First-principles data

PBEsol run on clean (0001) surface of ruthenium, band of the bend of CH bonded to two C and N (mixed with the rock of CH3 bonded to C; the lower in wavenumber of 2 such; 2 modes per cell) at the reacting site after the step SiH3(NiPr2) → SiH3* + NiPr2*, simulation cell of 1.0 nm² (remark: not checked against measurements; the product may have lower forms) finished: surface-normal component of the infrared intensity per cell = 0.1 km/mol
PBEsol run on amorphous InGaZnO4 surface carrying 6.9 × 10¹⁴ OH/cm², band of the N-H stretch of hydrogen-bonded NH bonded to C and Si (one mode per cell) at the reacting site before the step O-SiH2(NHtBu)* + H2O → O-SiH2(OH)* + tBuNH2 (earlier: SiH2(NHtBu)2 binds at O-H and loses NHtBu as tBuNH2), simulation cell of 1.2 nm² (remark: not checked against measurements; one small patch, and a learned potential made the glass; rough, from few k-points) finished: total in-plane IR intensity per cell (both components added) = 39 km/mol